DFT results

SrCu2Sn2 (space group C2/m, no. 12), r2SCAN-relaxed structure, b < c < a by LAK + Boltzmann transport with a constant mean free path (remark: not checked against measurements) => transverse orbital magnetoresistance Δρ/ρ (averaged over three axes, with field times mean free path at 100 T nm) 1.2 %, transverse orbital magnetoresistance Δρ/ρ (averaged over three axes, with field times mean free path at 1000 T nm) 35 %, longitudinal orbital magnetoresistance Δρ/ρ (averaged over three axes, with field times mean free path at 100 T nm) 0.54 %, longitudinal orbital magnetoresistance Δρ/ρ (averaged over three axes, with field times mean free path at 1000 T nm) 14 %
gaseous AlF3(NHMe2), name: (dimethylamine)trifluoroaluminium by binary-encounter-Bethe (BEB) theory on Hartree-Fock orbitals with an ωB97M-V threshold (remark: not checked against measurements) => total electron-impact ionization cross section at 200 eV 10.2 Å², total electron-impact ionization cross section at 500 eV 6.47 Å², total electron-impact ionization cross section at 1000 eV 4.05 Å²
short-circuited IrO2(100)/HfO2(001)/IrO2(100) capacitor with a polar Pca2_1 film and O-terminated electrodes, 8 cation planes thick, rutile IrO2 strained to fit the film, abrupt single-domain model, polarization counted from cubic fluorite by PBEsol with a finer k-mesh on r2SCAN+rVV10 geometries (remark: the same calculation in HSE06 missed its lab check; the electrode is strained by up to 5.1%; the film became distorted at an interface) => electron barrier (interface that the polarization points away from) 3.43 eV, electron barrier (interface that the polarization points toward) 1.65 eV, hole barrier (interface that the polarization points away from) 0.93 eV, hole barrier (interface that the polarization points toward) 2.70 eV
a-InZnO (In:Zn = 1:3), O atom (bonded to 1 In and 3 Zn; to 1 In and 2 Zn without the defect; 3.77 Å from the defect) at interstitial H (charge -1; as a hydroxyl; nearest metals Zn at 2.4 Å, Zn at 2.4 Å, In at 2.5 Å, In at 2.6 Å and Zn at 3.4 Å) by r²SCAN (remark: not checked against measurements; a learned potential made the glass; it may ionize in a larger cell; metals trap two of the electrons, and in HSE06 such forms are almost never as stable as charge +1; without the cell's charged background, about 0.2 eV higher per unit of positive charge; with the core hole its sign may differ) => initial-state O 1s binding-energy shift (relative to its element's mean in the defect-free film) -0.21 eV, initial-state O 1s binding-energy shift (relative to the same atom without the defect) 0.05 eV
amorphous 1:1:2 indium-gallium-zinc oxide, O atom (bonded to 1 In and 3 Zn; 2.66 Å from the defect) at an O vacancy holding one H (charge +1; as H on metal; the missing O was bonded to 2 In and 2 Zn; nearest metals In at 1.9 Å, Zn at 2.5 Å, In at 2.6 Å, Zn at 3.0 Å and Zn at 3.4 Å) by HSE06 on r2SCAN geometries (remark: such values missed their lab check; a learned potential made the glass) => quadrupole coupling C_Q of ¹⁷O 2.76 MHz
the reaction MoCl4* + Al* → MoCl3* + AlCl* on Mo(110) by harmonic transition-state theory on rev-vdW-DF2 (remark: this method missed its lab check on barriers; the saddle is only one stage's, and another may be higher; DFT didn't follow the whole path) => log10 of the forward rate constant in s⁻¹ (200 °C, per site at unit coverages) 7.2, log10 of the forward rate constant in s⁻¹ (300 °C, per site at unit coverages) 8.2, log10 of the forward rate constant in s⁻¹ (400 °C, per site at unit coverages) 8.9, log10 of the backward rate constant in s⁻¹ (300 °C, per site at unit coverages) 12.5
a-GaZnO (Ga:Zn = 1:2), Ga atom (neighbours O at 1.81, 1.81 and 1.92 Å; nearest metal Zn at 2.55 Å; 3.02 Å from the defect) with the most spin in its sphere at an O vacancy holding one H (charge 0; as H on metal; the missing O was bonded to 2 Ga and 1 Zn; nearest metals Zn at 1.6 Å, Ga at 1.8 Å, Zn at 3.0 Å, Ga at 3.0 Å and Zn at 3.4 Å) by LAK on r2SCAN geometries (remark: a learned potential made the glass; this form is never the stable one in HSE06) => net s spin on the atom (in its PAW sphere) 0.060 electrons, net p spin on the atom (in its PAW sphere) 0.101 electrons, net d spin on the atom (in its PAW sphere) 0.018 electrons
the gas-phase reaction CrO → Cr + O by ωB97M-V//PBE0-D3(BJ) (remark: not checked against measurements; unsure, as CCSD(T) disagrees) => bond dissociation enthalpy at 298 K 408.4 kJ/mol, Gibbs energy of reaction at 298 K and 1 bar 379 kJ/mol, Gibbs energy of reaction at 500 K and 1 bar 359 kJ/mol, Gibbs energy of reaction at 700 K and 1 bar 339 kJ/mol
a-GaZnO (Ga:Zn = 1:5), O atom (bonded to 5 Zn; 2.91 Å from the defect) at an O vacancy (charge +2; the missing O was bonded to 4 Zn; nearest metals Zn at 2.1 Å, Zn at 2.3 Å, Zn at 2.3 Å, Zn at 2.4 Å and Zn at 2.9 Å) by r²SCAN (remark: such values missed their lab check; a learned potential made the glass) => quadrupole coupling C_Q of ¹⁷O 2.51 MHz, field-gradient asymmetry η 0.84
hcp Ru(0001) / Ti-terminated C49 TiSi2(010) junction, listed bottom to top, common cell with 12:6 surface unit cells, peak strain 1.8%, successive crystals' close-packed directions rotated 14° by r²SCAN (remark: an idealized interface) => net Bader charge per area of the lower Ru -3.7 e/nm², net Bader charge per area of the upper TiSi2 3.7 e/nm²
gas-phase ion-pair formation e⁻ + Ni(CO)3(NCMe) → Ni(CO)3⁻ + MeCN⁺ + e⁻, NCMe: acetonitrile by PBE0-D3(BJ)//ωB97X-D3(BJ) (remark: not checked against measurements; the double hybrid and the other functionals disagree) => thermochemical threshold energy at 0 K 11.18 eV
aqueous-phase In–As bond scission in the InAs cluster model In(OH)2(H2O)-AsH2 by CH3COOH, with 3 extra explicit water molecules and 1 M etchant, route where the new group first attaches to the metal by r2SCAN-D4/SMD//B3LYP-D4 (remark: this method missed its lab check; includes the metal's uptake of water; the metal may hold too few waters) => Gibbs energy of the reactant complex relative to the separated reactants (25 °C) -26.8 kJ/mol, Gibbs energy of the first transition state relative to the separated reactants (In-O forms, 25 °C) -14.1 kJ/mol, Gibbs energy of the first intermediate relative to the separated reactants (with the bond whole and a new group other than water on the metal, 25 °C) -43.4 kJ/mol, Gibbs energy of the second transition state relative to the separated reactants (In-O forms and H transfer, 25 °C) 42.0 kJ/mol, Gibbs energy of the second intermediate relative to the separated reactants (with the bond whole and a new group other than water on the metal, 25 °C) -5.7 kJ/mol, Gibbs energy of the third transition state relative to the separated reactants (In-O breaks, 25 °C) 34.7 kJ/mol
AuCu3-type LuGa3, monocrystalline with (001) top facet, current flow in the plane of that facet and normal to [100], zero surface specularity by r2SCAN + a Boltzmann size-effect model (remark: not checked against measurements; its bulk resistivity comes from a calculation that missed its lab check) => thin-film resistivity at 295 K (5 nm thick) 21.2 μΩ cm, thin-film resistivity at 295 K (10 nm thick) 17.0 μΩ cm, thin-film resistivity at 295 K (20 nm thick) 14.7 μΩ cm
Hf(OiPr)4 adsorbed on amorphous SiO2 with 4.1 F per nm², coverage 0.69 × 10¹⁴ cm⁻², molecular state by r2SCAN+rVV10 (remark: not checked against measurements; one small patch, and a learned potential made the glass; counts from the monomer, though the vapour can be largely dimers; the surface is metastable, as it has a lower form) => adsorption energy (negative if bound) -1.40 eV
gas-phase dissociative electron attachment e⁻ + MoCp(OH)2 → MoCp(OH)⁻ + OH by B2GP-PLYP-D3(BJ)//ωB97X-D3(BJ) (remark: not checked against measurements; a ground state's spin is unsure; spin-contaminated; an electronic state is unsure) => thermochemical threshold energy at 0 K 3.72 eV
amorphous 3:1:2 indium-gallium-zinc oxide, In atom (with a share of the trapped electrons; neighbours O at 2.27, 2.33 and 2.35 Å; nearest metal Zn at 3.32 Å; 1.66 Å from the defect) at an O vacancy (charge 0; the missing O was bonded to 2 In and 1 Ga; nearest metals In at 1.7 Å, In at 2.3 Å, Ga at 2.4 Å, Ga at 3.1 Å and Zn at 3.5 Å) by r2SCAN ΔSCF (remark: not checked against measurements; a learned potential made the glass; it may ionize in a larger cell) => core-level In 3d binding-energy shift (relative to its element's mean in the defect-free film) -0.48 eV
clean Ru(0001), reaction AlMe2(OiPr) → AlMe(OiPr)* + Me* (AlMe2(OiPr) = isopropoxodimethylaluminium), A = 1.01 nm² per cell by optB88-vdW//r2SCAN+rVV10 (remark: not checked against measurements) => reaction energy (from the separated reactants to the adsorbed products, with the surface annealed) -2.61 eV
non-polar orthorhombic (Pbcn) Hf0.5Zr0.5O2 with Y on 6.25% of the cation sites and F on 3.12% of the anion sites, stress-free, one quasi-random Hf15Zr15Y2O62F2 cell by r2SCAN+rVV10 => effective coordination number of O 2.9, mean bond length of O 2.091 Å, effective coordination number of F 2.9, mean bond length of F 2.224 Å
Pca2₁ ZrO2 with 9.38% Ti on the cation sites, cell and ions relaxed to zero stress, single Zr29Ti3O64 SQS cell, single-domain state, 1 along the long axis, 3 along P measured from the fluorite phase by r²SCAN (remark: not checked against measurements) => piezoelectric constant e33 -1.96 C/m², piezoelectric constant e31 -3.18 C/m², piezoelectric constant e32 -2.42 C/m², piezoelectric constant e15 -0.54 C/m², piezoelectric constant e24 0.74 C/m²
H⁻ formation from gaseous GaH(NH2)2 by electron-induced ion-pair dissociation, leaving Ga(NH2)2⁺ by r2SCAN-D4//ωB97X-D3(BJ) (remark: not checked against measurements) => thermochemical threshold energy at 0 K 9.49 eV
amorphous 1:3:6 indium-gallium-zinc oxide, O atom (neighbours Ga at 1.82 Å (which has 4 O), Zn at 1.90 Å (4 O), Ga at 2.06 Å (5 O)), sample 3, generated by quenching, no defect introduced, smeared by 1 eV, energy axis anchored to the peak position measured for ZnO by r2SCAN with half a core hole (remark: such values missed their lab check; a learned potential made the glass) => onset of the O K-edge absorption (where the cross-section reaches 0.25 Mb) 531.93 eV, centroid of the O K-edge absorption (over 528 to 548 eV) 539.14 eV, peak energy of the O K-edge absorption (1st of 3 peaks) 534.5 eV, peak energy of the O K-edge absorption (2nd of 3 peaks) 537.3 eV, peak energy of the O K-edge absorption (3rd of 3 peaks) 541.5 eV
the reaction AlH(CH3)2I* → AlH(CH3)I* + CH3* on Al/Sc-terminated Al3Sc(111) by optB88-vdW//rev-vdW-DF2 (remark: the same calculation in rev-vdW-DF2 missed its lab check; only an estimate, as no saddle converged; further bonds break past the saddle) => activation barrier from the adsorbed reactant 1.03 eV
lone V atom on a substrate-free h-BN monolayer having a single vacancy at an B site by rev-vdW-DF2 on r2SCAN+rVV10 geometries (remark: the same calculation in r2SCAN+rVV10 missed its lab check) => binding energy (at its deepest site, against the free atom, positive if bound) 10.75 eV, energy relative to the free atom (at the transition state for passing through) -9.56 eV, energy relative to an adatom on the pristine sheet (at its deepest site) -9.98 eV, energy relative to an adatom on the pristine sheet (at the transition state for passing through) -8.79 eV
bare Cu(111), ordered monolayer of the alcohol C8H18O (R-OH → RO* + ½ H2, R = octyl), 4.55 molecules per nm², 1 per cell by rev-vdW-DF2 => number of gauche bonds in the tails 0 per cell, mean number of bonds to the surface 3 per molecule, mean bond length from the molecule's O to the surface's Cu 2.04 Å